Simulation summary

Formula	Symmetry	Case	Functional	Remark	Result
HoTl₃(111)	Pm3̄m, no. 221	thickness t = 5.4 Å	r2SCAN	-	work function φ 3.48 eV
Y₂Pd₂Ga	P4/mbm, no. 127	Pd_Ga×, cell size N_atoms = 30	r2SCAN	-	electronic DOS in a window of about ±0.4 eV centered on the Fermi energy 0.535 states/eV per atom
Sc₂Ni₃Si	P6₃/mmc, no. 194	-	PET-OMat-S (machine-learned potential)	-	second-order elastic constant C44 56.64 GPa; Poisson's ratio (Hill) 0.264; polycrystalline longitudinal elastic wave velocity vl 6.448 km s⁻¹; polycrystalline shear wave velocity 3.649 km s⁻¹; Debye temperature from elastic wave velocities 503.5 K
HfZr₄C₄N(110)	I4/mmm, no. 139	thickness t = 9.3 Å	HSE06	doubtful: it includes the strain energy of another functional's geometry	surface formation energy 1.67 J m-2
1T-zirconium(IV) telluride	P3̄m1, no. 164	Ru_Zr, substitution level 1/9	LDA	doubtful: it includes the strain energy of another functional's geometry	substitution energy 2.93 eV
ZrSnS₄	-	isolated sheet	PBEsol	-	IP 6.58 eV
trirutile Ta₂VO₆	-	Ag_Ta, substitution level 1/8	r2SCAN	not the ground state; doubtful: the run may have ended in a false, metastable or unconverged electronic or spin state	substitution energy 5.90 eV
SrIr₂In₂(100)	P4/nmm, no. 129	thickness t = 6.7 Å	HSEsol	-	calculated Eg 0.00 eV